Relaxed structures from a DFT study of Al(CH3CH(CH2)CH3)3 adsorbed on Al/Sc-terminated Al3Sc(111) precovered with 2.0 Me-amd per nm²

They can include metastable forms and reference structures, such as a clean host or a free molecule. Learned potentials proposed many of the starting structures, and made any amorphous part.

A slab (Al85C28H63N8Sc28), relaxed in rev-vdW-DF2 with the first 56 atoms held:
212
Lattice="15.3199 0 0 -7.66 13.2674 0 0 0 30" pbc="T T F"
Sc 0 0 6
Al 7.66 0 6
Al 2.736 0.948 6
Al 10.396 0.948 6
Sc 5.471 1.895 6
Al 13.131 1.895 6
Al 0.547 2.843 6
Al 8.207 2.843 6
Al 3.283 3.791 6
Sc 10.943 3.791 6
Al -1.641 4.738 6
Al 6.019 4.738 6
Sc 1.094 5.686 6
Al 8.754 5.686 6
Al -3.83 6.634 6
Al 3.83 6.634 6
Al -1.094 7.581 6
Sc 6.566 7.581 6
Al 1.641 8.529 6
Al 9.301 8.529 6
Sc -3.283 9.477 6
Al 4.377 9.477 6
Al -0.547 10.424 6
Al 7.113 10.424 6
Al -5.471 11.372 6
Sc 2.189 11.372 6
Al -2.736 12.32 6
Al 4.924 12.32 6
Al 6.019 0.316 8.364
Al 13.678 0.316 8.364
Al 1.094 1.264 8.364
Sc 8.754 1.264 8.364
Al 3.83 2.211 8.364
Al 11.49 2.211 8.364
Sc -1.094 3.159 8.364
Al 6.566 3.159 8.364
Al 1.641 4.107 8.364
Al 9.301 4.107 8.364
Sc 4.377 5.054 8.364
Al 12.037 5.054 8.364
Al -0.547 6.002 8.364
Al 7.113 6.002 8.364
Al 2.189 6.95 8.364
Sc 9.848 6.95 8.364
Al -2.736 7.897 8.364
Al 4.924 7.897 8.364
Sc 0 8.845 8.364
Al 7.66 8.845 8.364
Al -4.924 9.793 8.364
Al 2.736 9.793 8.364
Al -2.189 10.74 8.364
Sc 5.471 10.74 8.364
Al 0.547 11.688 8.364
Al 8.207 11.688 8.364
Sc -4.377 12.636 8.364
Al 3.283 12.636 8.364
Sc -2.19 6.317 10.633
Al 4.346 0.642 10.681
Al -0.553 1.576 10.695
Al 7.135 1.556 10.69
Al 4.939 3.501 10.683
Al 12.561 3.485 10.749
Al 5.487 6.297 10.732
Al 0.539 7.246 10.737
Al 8.21 7.269 10.703
Al -4.352 8.217 10.737
Al 1.111 10.116 10.724
Al -5.984 12.972 10.726
Sc 2.173 2.547 10.782
Al 9.831 2.47 10.846
Al -0.038 4.374 10.819
Sc 7.679 4.426 10.762
Al 2.793 5.378 10.824
Al 10.368 5.425 10.814
Sc 3.273 8.206 10.792
Al -1.58 9.152 10.8
Al 6.003 9.198 10.774
Sc 8.771 10.099 10.792
Al 3.841 11.041 10.814
Al -3.861 11.104 10.818
Sc -1.107 11.989 10.755
Al 6.574 11.97 10.752
Al 1.629 12.925 10.763
Sc 12.051 0.607 10.929
Sc 5.458 1.907 12.928
Sc 0.043 0.021 12.991
Sc 6.573 7.582 13.026
Al 7.646 0.067 13.114
Al 13.38 2.035 13.11
Al 8.057 2.795 13.107
Al 3.414 3.742 13.11
Al -1.727 4.798 13.098
Al -3.754 6.696 13.105
Al -1.083 7.496 13.074
Al 9.277 8.312 13.09
Al 1.458 8.648 13.07
Sc -3.279 9.507 13.134
Al -2.732 12.476 13.095
Al 2.762 0.925 13.2
Sc 10.906 3.823 13.175
Al 5.979 4.755 13.176
Sc 1.131 5.675 13.154
Al 4.441 9.462 13.225
Al -0.569 10.439 13.25
Al 10.319 0.955 13.319
Al 7.145 10.456 13.259
Sc 2.197 11.4 13.28
Al 0.626 2.789 13.438
Al 8.671 5.683 13.363
Al 3.92 6.671 13.361
Al -5.513 11.453 13.399
Al 4.996 12.302 13.476
N 10.408 2.307 14.714
N 2.647 6.06 14.716
N -1.87 10.238 14.702
N -4.313 10.66 14.712
C 9.182 3.169 14.821
N 1.078 4.142 14.757
C 2.511 4.567 14.813
N 9.544 4.621 14.751
C -2.944 11.271 14.793
N 2.688 11.675 15.426
N 4.901 12.332 15.424
H 0.616 11.377 15.511
H 6.792 13.237 15.524
H 12.097 1.503 15.671
H 2.596 7.922 15.697
H -0.668 8.835 15.712
H 10.113 6.373 15.765
H 9.377 9.827 15.762
C 11.226 2.128 15.921
H -0.684 3.755 15.851
H 4.334 4.216 15.944
C -1.512 9.51 15.93
C -4.86 9.986 15.904
H -3.513 13.027 15.93
H 8.025 1.748 15.977
C 8.31 2.812 16.022
H 3.151 2.878 15.991
H 7.386 3.412 16.022
C 3.261 3.973 15.998
C 0.238 4.352 15.95
C 9.881 5.322 16.001
C 2.544 6.849 15.954
C -2.769 12.217 15.974
H -1.765 12.669 15.953
H -0.075 5.404 16.073
H -4.409 8.994 16.085
C 3.807 11.948 16.098
C 1.474 11.425 16.202
C 6.11 12.661 16.175
H 11.611 3.082 16.32
H -2.335 8.887 16.318
H 10.764 4.901 16.509
H 1.594 6.683 16.488
H 6.66 11.765 16.516
H 3.376 6.634 16.65
H 10.666 1.618 16.728
H 9.036 5.318 16.713
H -1.194 10.195 16.737
H 1.501 10.461 16.744
H -4.736 10.595 16.814
H 0.751 4.028 16.87
H -2.883 11.691 16.946
H 1.255 12.236 16.921
H 13.563 0.037 17.047
H 8.828 2.988 16.983
H 2.878 4.348 16.965
H 0.913 1.417 17.18
H 4.387 1.899 17.377
H -5.373 12.676 17.454
H 5.928 1.105 17.63
C 3.871 11.836 17.602
H 4.822 11.387 17.916
H 3.055 11.228 18.003
H 3.81 12.833 18.073
C 5.077 1.564 18.171
H 5.89 3.567 18.206
C 0.956 1.589 18.268
H 1.822 2.245 18.463
H -0.89 12.017 18.548
H 0.047 2.137 18.564
C -5.338 12.744 18.557
H -2.929 10.383 18.748
H 7.841 12.942 18.819
C 5.594 2.793 18.944
H -5.422 11.703 18.928
C 1.09 0.272 19.033
Al 4.132 0.097 19.129
H 7.633 2.039 19.143
H 3.606 3.66 19.236
H 0.13 10.825 19.387
C -0.568 11.664 19.544
H -1.859 9.217 19.553
C -2.52 10.081 19.728
C 6.838 2.467 19.774
C 4.501 3.404 19.824
H -0.012 12.487 20.018
H 7.239 3.37 20.26
H 4.847 4.321 20.328
H -3.365 9.745 20.347
C -1.769 11.237 20.393
C 1.126 0.517 20.543
H 6.607 1.735 20.564
H 4.194 2.694 20.615
C -2.712 12.424 20.686
H 1.98 1.166 20.814
H 0.213 1.022 20.896
H -6.426 12.842 21.102
H -3.541 12.067 21.326
H -2.165 13.17 21.293
H -1.37 10.856 21.354

A slab (Al85C28H63N8Sc28), relaxed in rev-vdW-DF2 with the first 56 atoms held:
212
Lattice="15.3199 0 0 -7.66 13.2674 0 0 0 35" pbc="T T F"
Sc 0 0 6
Al 7.66 0 6
Al 2.736 0.948 6
Al 10.396 0.948 6
Sc 5.471 1.895 6
Al 13.131 1.895 6
Al 0.547 2.843 6
Al 8.207 2.843 6
Al 3.283 3.791 6
Sc 10.943 3.791 6
Al -1.641 4.738 6
Al 6.019 4.738 6
Sc 1.094 5.686 6
Al 8.754 5.686 6
Al -3.83 6.634 6
Al 3.83 6.634 6
Al -1.094 7.581 6
Sc 6.566 7.581 6
Al 1.641 8.529 6
Al 9.301 8.529 6
Sc -3.283 9.477 6
Al 4.377 9.477 6
Al -0.547 10.424 6
Al 7.113 10.424 6
Al -5.471 11.372 6
Sc 2.189 11.372 6
Al -2.736 12.32 6
Al 4.924 12.32 6
Al 6.019 0.316 8.364
Al 13.678 0.316 8.364
Al 1.094 1.264 8.364
Sc 8.754 1.264 8.364
Al 3.83 2.211 8.364
Al 11.49 2.211 8.364
Sc -1.094 3.159 8.364
Al 6.566 3.159 8.364
Al 1.641 4.107 8.364
Al 9.301 4.107 8.364
Sc 4.377 5.054 8.364
Al 12.037 5.054 8.364
Al -0.547 6.002 8.364
Al 7.113 6.002 8.364
Al 2.189 6.95 8.364
Sc 9.848 6.95 8.364
Al -2.736 7.897 8.364
Al 4.924 7.897 8.364
Sc 0 8.845 8.364
Al 7.66 8.845 8.364
Al -4.924 9.793 8.364
Al 2.736 9.793 8.364
Al -2.189 10.74 8.364
Sc 5.471 10.74 8.364
Al 0.547 11.688 8.364
Al 8.207 11.688 8.364
Sc -4.377 12.636 8.364
Al 3.283 12.636 8.364
Al 9.859 2.504 10.737
Al 12.62 3.487 10.709
Al -0.032 4.417 10.673
Al 2.748 5.367 10.708
Al 10.396 5.39 10.708
Sc -2.183 6.319 10.719
Al 0.525 7.304 10.687
Sc 8.765 10.089 10.658
Al -3.841 11.073 10.746
Al 3.798 11.063 10.737
Sc -1.11 12.015 10.727
Al 6.599 11.998 10.742
Al 4.388 0.625 10.759
Sc 12.062 0.623 10.773
Al -0.565 1.62 10.821
Al 7.131 1.568 10.812
Sc 2.187 2.515 10.764
Al 4.907 3.452 10.767
Al 8.207 7.262 10.759
Al -4.402 8.167 10.778
Al -1.615 9.171 10.758
Al 5.99 9.21 10.824
Al 1.076 10.118 10.818
Al -5.974 12.942 10.798
Al 1.633 12.976 10.795
Sc 7.657 4.395 10.877
Al 5.43 6.27 10.865
Sc 3.255 8.233 10.858
Sc 1.015 5.721 12.907
Sc 10.999 3.829 12.978
Sc -3.266 9.477 13.038
Al 4.961 12.112 13.04
Sc 0.019 0.029 13.15
Al 10.403 1.053 13.138
Al 0.551 3.012 13.099
Al 3.251 3.869 13.113
Al 8.978 5.777 13.087
Al 7.219 10.475 13.106
Al -5.426 11.283 13.097
Al 7.687 0.025 13.162
Al -1.641 4.73 13.187
Al 3.652 6.562 13.193
Al -1.106 7.606 13.151
Sc 6.602 7.617 13.168
Al 9.358 8.541 13.236
Al -0.589 10.45 13.19
Al -2.814 12.333 13.227
Al 2.733 0.927 13.259
Sc 5.475 1.918 13.278
Al 13.103 1.971 13.348
Al 5.942 4.753 13.286
Al -3.77 6.658 13.285
Al 4.403 9.464 13.305
Sc 2.201 11.377 13.278
Al 8.274 2.852 13.471
Al 1.503 8.51 13.495
N 1.419 0.802 14.71
N 14.293 1.201 14.705
N 6.092 6.096 14.685
N 5.193 8.404 14.745
C 0.338 1.835 14.799
C 4.856 6.945 14.846
N 5.95 2.219 15.421
N 8.177 2.834 15.425
N 2.18 10.841 15.417
H 3.872 1.948 15.507
H 10.075 3.717 15.544
H 0.55 6.756 15.517
N 1.418 8.663 15.458
H 2.804 12.842 15.453
H 7.838 5.341 15.58
H 12.718 0.22 15.688
H 5.735 10.182 15.734
H -5.032 12.68 15.735
C 1.73 0.025 15.921
C 13.666 0.719 15.945
C 6.935 5.899 15.872
C 0.477 2.762 16.005
H 1.47 3.24 16.003
H -0.285 3.557 15.964
C 5.557 9.122 15.979
C 7.073 2.463 16.093
H 3.773 5.526 16.069
C 4.091 6.58 16.111
C 1.755 9.787 16.109
C 4.734 1.97 16.195
C 9.379 3.153 16.189
H 3.202 7.214 16.2
C 0.735 7.601 16.199
C 2.566 12.032 16.166
H -6.738 12.595 16.205
H 7.27 6.85 16.317
H 9.915 2.252 16.542
H 6.478 8.74 16.451
H 6.627 13.253 16.485
H 13.431 1.549 16.637
H -0.253 7.927 16.57
H 4.75 0.996 16.717
H 6.42 5.312 16.656
H 4.743 9.082 16.726
H 1.941 0.679 16.785
H 3.473 11.872 16.781
H 1.754 12.41 16.813
H 4.529 2.772 16.928
H 0.356 2.228 16.965
H 4.697 6.718 17.026
H 1.32 7.212 17.048
H 9.165 3.802 17.056
C 7.133 2.325 17.596
C 1.615 9.881 17.606
H 8.096 1.906 17.911
H 0.725 10.482 17.859
H 6.337 1.676 17.976
H 2.481 10.392 18.05
H 7.027 3.308 18.086
H 1.502 8.907 18.088
H -0.707 7.292 19.141
H 0.022 12.692 19.222
H 9.251 0.195 19.573
H 0.817 6.914 19.98
H -0.521 9.73 20.005
C 0.802 12.816 19.99
C -0.276 6.965 20.102
H 1.25 11.824 20.17
H -0.641 5.946 20.302
H -2.66 8.371 20.466
H 0.98 9.304 20.811
H 7.508 1.148 21.042
C -0.117 9.357 20.967
H -1.723 12.475 21.041
C -0.665 7.941 21.219
C 7.887 0.134 21.281
C -2.188 7.977 21.381
H -2.606 6.977 21.571
C -0.944 12.554 21.825
H 9.804 0.939 21.97
H -0.232 7.561 22.164
H -2.494 8.625 22.222
C 8.988 0.294 22.331
Al -0.488 10.696 22.382
H 1.776 12.58 22.581
H -1.418 13.092 22.665
H 8.599 0.725 23.265
H -0.592 8.965 24.21
C -0.336 10.042 24.249
H -2.827 11.357 24.18
H 0.746 10.056 24.495
H -0.754 12.788 24.829
H -3.004 9.719 24.859
C -2.626 10.732 25.068
C -1.128 10.711 25.385
C -0.616 12.119 25.693
H -3.213 11.146 25.901
H 0.457 12.107 25.938
H -0.997 10.109 26.306
H -1.153 12.56 26.546
